DFT results

Within derived from HSE06, and from the study of self-trapping (r²SCAN, with the carrier's self-interaction removed), with any spin-orbit correction, LaAs3O9 (C2221) is found to have a calculated energy gap, corrected for any spin-orbit coupling, minus the depth of the self-trapped hole (STH) state measured from the VBM of 2.43 eV. Within r²SCAN+U, VAsO3 (Pnma) is found to have a calculated VBM–CBM gap of 0.70 eV.